DFT results

AcBaFeO4 in I4mm, #107
functional: r²SCAN+U
distance to the next valence band of its spin: 0.00 eV

Fe2Na3O6Pd in C2/m, #12
functional: r²SCAN+U
distance to the next valence band of its spin: 0.58 eV

alpha-CrPO4-type Co2FeO12P3Sr
functional: r²SCAN+U
distance to the next valence band of its spin: 0.00 eV

Ca2K3O6U in C2/m, #12
functional: r²SCAN+U
distance to the next valence band of its spin: 1.53 eV
distance to the valence top of the other spin: 1.44 eV

CaMn2P2 in I4/mmm, #139
functional: r²SCAN
distance to the next valence band of its spin: 0.30 eV

Ba3CeMn2O9 in P-3m1
functional: r²SCAN+U
distance to the next valence band of its spin: 0.01 eV

K3Nb2O9Pu in P-3m1, #164
functional: r²SCAN
distance to the next valence band of its spin: 0.02 eV

C7H13FeNO9 in P-1, #2
functional: r²SCAN+U+rVV10
distance to the next valence band of its spin: 1.00 eV
distance to the valence top of the other spin: 0.20 eV

Tl2CoCl4 in P21/m
functional: r²SCAN+U+rVV10
distance to the next valence band of its spin: 0.06 eV

Co2FeGeO6 in R3, #146
functional: r²SCAN+U
distance to the next valence band of its spin: 0.00 eV

CsRb2MnBr5 in I4/mcm
functional: r²SCAN+U+rVV10
distance to the next valence band of its spin: 0.00 eV

InUBr5 in C2/c
functional: r²SCAN+U
distance to the next valence band of its spin: 0.15 eV